Be point defect in the GaN host by VASP (PBE+U) → PL energy 1.83 eV, rate coefficient for radiative electron capture 0.311 10⁻¹³ cm³/s
Hg point defect in the Al₉Ga₂₇N₃₆ host by VASP (PBE+U) → PL energy 2.44 eV, rate coefficient for radiative electron capture 0.361 10⁻¹³ cm³/s